First-principles data

gas-phase dissociative ionization e⁻ + SiF2(OEt) → SiF(OEt) + F⁺ + 2 e⁻ / B2GP-PLYP-D3(BJ)//ωB97X-D3(BJ) (remark: not checked against measurements) / minimum energy thermochemically required for the reaction at 0 K: 21.87 eV
gas-phase dissociative electron attachment e⁻ + TiCpH2 → TiH2⁻ + Cp / ωB97M-V//ωB97X-D3(BJ) (remark: not checked against measurements; a ground state's spin is unsure) / minimum energy thermochemically required for the reaction at 0 K: 3.50 eV
reaction Co(CO)2(NO)(PH3)(g) + e⁻ → Co(CO)2(NO)⁺(g) + PH3(g) + 2e⁻ / PBE0-D3(BJ)//ωB97X-D3(BJ) (remark: not checked against measurements) / minimum energy thermochemically required for the reaction at 0 K: 8.81 eV
gas-phase electron-impact dissociative ionization e + ZrFCl3 → ZrFCl2⁺ + Cl + 2e / PBE0-D3(BJ)//ωB97X-D3(BJ) (remark: not checked against measurements) / minimum energy thermochemically required for the reaction at 0 K: 12.78 eV
the gas-phase dissociative ionization e⁻ + AsO2H → AsO2 + H⁺ + 2 e⁻ / PBE0-D3(BJ)//ωB97X-D3(BJ) (remark: not checked against measurements) / minimum energy thermochemically required for the reaction at 0 K: 15.98 eV
the gas-phase dissociative electron attachment e⁻ + FSO3H → HOSFO⁻ (as loosely held pieces) + O, parent molecule: fluorosulfonic acid / r2SCAN-D4//ωB97X-D3(BJ) (remark: not checked against measurements) / minimum energy thermochemically required for the reaction at 0 K: 2.27 eV
the gas-phase dissociative ionization e⁻ + Y(NH2) → Y + NH2⁺ + 2 e⁻ / r2SCAN-D4//ωB97X-D3(BJ) (remark: not checked against measurements; an atom's spin-orbit lowering may be too small) / minimum energy thermochemically required for the reaction at 0 K: 15.00 eV
the gas-phase ion-pair formation e⁻ + WOCl4(PMe3) → WCl4(PMe3)⁺ + O⁻ + e⁻ / ωB97M-V//ωB97X-D3(BJ) (remark: not checked against measurements) / minimum energy thermochemically required for the reaction at 0 K: 11.30 eV